compound & space group & case & measured & theory & theoretical E_g [eV] \\
\hline
B4P3As & I-42m & -2% uniaxial strain along [001] & - & QSGW & 1.75 \\
SrTiH4 & R-3m & at 2 GPa & - & HSE06 hybrid DFT & 0.00 \\
LaAu2SbAs & P4/nmm & on the lattice of LaPd2SbAs & - & HSE06 hybrid DFT & 0.00 \\
WMoTe4 & Amm2 & - & - & rev-vdW-DF2 & 0.88 \\
CeNiGe & P6_3/mmc & - & - & MN12-SX & 0.28 \\
Ca2UAs2O10 & C2/m & - & - & DFT (PBEsol) & 2.04 \\
GaSbSe2Te & P3m1 & - & - & r2SCAN+rVV10 & 0.00 \\
CsBiSSe & R3m & - & - & HSE06 hybrid DFT & 1.74 \\
4H-SiC & - & - & band gap 3.27 eV (4H, indirect, exciton gap) & mTASK & 3.05 \\
Ni5In2 & Cccm & - & - & DFT (PBEsol) & 0.00 \\
Tl2Se5 & C2/m & - & - & r2SCAN+rVV10 & 0.51 \\
SrMnSi & P4/nmm & - & - & HISS & 0.00 \\
MoN & P6_3/mmc & +4.5% shear strain between [0001] and [11-20] & unstrained MoN (hexagonal, ordered, P63mc): band gap 0 eV (a metal, no gap) & HSE12 & 0.00 \\
AgAsSe & P2_1/m & - & - & HSE06 hybrid DFT & 0.00 \\
delta-WC & - & +1.5% uniaxial strain along [11-20] & unstrained WC (P-6m2): band gap 0 eV (a metal, no gap) & HSE12s & 0.00 \\
Mg4Pt2Ag & R-3m & -0.8% biaxial strain in the (0001) plane & - & rev-vdW-DF2 & 0.00 \\
Ti2RhNiAg2Al2 & Fmm2 & - & - & HSE06 hybrid DFT & 0.00 \\
WMo & Cmm2 & +1% biaxial strain in the (001) plane & - & WC & 0.00 \\
C8H4Cl2N2 & C2/c & at 8 GPa & - & r2SCAN-L & 1.89 \\
BeMg3S4 & I-42m & - & - & DFT (PBEsol) & 3.36 \\
Hf4Mo & Fmmm & - & - & vdW-DF-cx & 0.00 \\
Y2Si2O7 & Fd-3m & -1% uniaxial strain along [110] & - & HSE12s & 7.04 \\
IrNi3Cu4 & I4/mmm & at 15 GPa & - & PBEsol+DMFT & 0.00 \\
C3S8 & P-1 & - & - & HISS & 2.57 \\